Simulation summary

Q: What does SevenNet-l3i5 (machine-learned potential) give for the (10-10) surface of TiCoAl in P63/mmc (7.2 Å film)?
A: The surface energy per unit area is 2.26 J/m2.

Task: estimate the hybrid DFT (HSE06) result for Ti₄VBi₂ (100) in I4/mcm (10.4 Å film).
Answer: calculated band gap Eg 0.00 eV

Task: estimate the DFT (LDA) result for TiCuNiAl in F-43m.
Answer: average DOS within approximately ±0.4 eV of the Fermi level 0.525 states/eV per atom

Task: estimate the HISS+SOC result for CdHg₂STe₂ (100) in Imm2 (6.7 Å film).
Answer: E_vac − E_VBM 5.61 eV

Q: What does DFT (r2SCAN) give for a (001) slab of NbIr (about 10 Å thick, with Ta for the outermost Nb)?
A: The electron work function is 4.27 eV.

Task: estimate the WC result for Ca2LaInSe2S2 in P2/m.
Answer: mixing energy relative to Ca₂LaInSe₄ and Ca₂LaInS₄ in the P2/m structure 7.743 meV per atom

Q: What does hybrid DFT (HSE06) give for a (100) slab of PdZrSb₂ (about 8 Å thick (on the ordered crystal's own axes), with As for the outermost Sb)?
A: The calculated band gap Eg is 0.00 eV.

Task: estimate the r2SCAN+D3(BJ) result for substitutional Se on the O site (Se_{O}) (next to 2 Al and 2 Mg) in MgAl₂O₄ (magnesium aluminium oxide) in Cmcm (1 in 40).
Answer: energy of substitution 8.34 eV

Task: estimate the DFT (r2SCAN) result for MgY₂HfO₆ in P2₁/c.
Answer: volume 12.1 Å³ per atom

Task: estimate the hybrid DFT (HSE06) result for substitutional As on the Ge site (As_{Ge}) (next to 4 Ge) in Ge₃Si in Pmm2 (1 in 24).
Answer: energy of substitution 0.64 eV

Task: estimate the DFT (r2SCAN) result for a 2D slab of TiVSn₂S₈ in P2/m (1 layer) (remark: doubtful: the cells may differ in a second way, such as a distortion that only some of them made, so their differences needn't come from the stated change).
Answer: electron work function 6.38 eV

Task: estimate the HISS result for Zr₃NbN₄ in R3̄m.
Answer: average DOS within approximately ±0.2 eV of the Fermi level 0.283 states/eV per atom

Q: What does DFT (r2SCAN) give for InAlBP₃ (010) in Imm2 (7.4 Å film)?
A: The surface energy per unit area is 0.77 J/m2.

Q: What does hybrid DFT (HSE06) give for substitutional In on the Zn site (In_{Zn}) in BeZnSi₂P₄ in I4̄ (1 in 5) (remark: doubtful: it includes the strain energy of another functional's geometry)?
A: The energy of substitution is 1.66 eV.

Q: What does DFT (LDA) give for Co₃Ni₃In₂ in Fmmm?
A: The average DOS within approximately ±0.4 eV of the Fermi level is 1.371 states/eV per atom, the spin polarisation of the electronic states near the Fermi level is -61.31 % and the maximum local spin moment is 1.365 μB.

Task: estimate the hybrid DFT (HSE06) result for neutral interstitial B (Bᵢ) in Zr₆N₂O in Pnnm (36-atom cell).
Answer: average DOS within approximately ±0.4 eV of the Fermi level 0.447 states/eV per atom

Q: What does OFR2 give for Mg₇ScRh₂Ag₆ in I4mm (remark: doubtful: it includes the strain energy of another functional's geometry)?
A: The mixing energy relative to Sc₄RhAg₃ and Mg₄RhAg₃ in the P4/mmm structure is -28.18 meV per atom.

Task: estimate the r2SCAN+D3(BJ)-ATM result for Zn substituting for Cd (site 3 of 4) in Cd4Hg3Te7 in C2 (1 in 8).
Answer: energy of substitution 0.05 eV

Q: What does HSE12 give for a neutral Co-site vacancy (v_{Co}) in V₂Co₂Zn in P4/mbm (30-atom cell)?
A: The average DOS within approximately ±0.4 eV of the Fermi level is 0.320 states/eV per atom.

Q: What does hybrid DFT (HSE06) give for substitutional Sc on the Nb site (Sc_{Nb}) in NbCo₂ in Fd3̄m (1 in 8)?
A: The average DOS within approximately ±0.4 eV of the Fermi level is 0.518 states/eV per atom and the spin polarisation of the electronic states near the Fermi level is 18.44 %.

Q: What does PET-OMat-S (machine-learned potential) give for CsRbNiCl₅ in Imm2?
A: The B0 is 10 GPa.

Task: estimate the DFT-PBEsol result for FeNi₂ (101) in I4₁/amd (10.3 Å film).
Answer: electron work function 4.55 eV

Task: estimate the DFT (LDA) result for CoCu₅ in Pm.
Answer: net spin moment 0.22 Bohr magnetons per atom

Task: estimate the HSEsol result for BaZn₂Al₅ in Immm.
Answer: average DOS within approximately ±0.4 eV of the Fermi level 0.234 states/eV per atom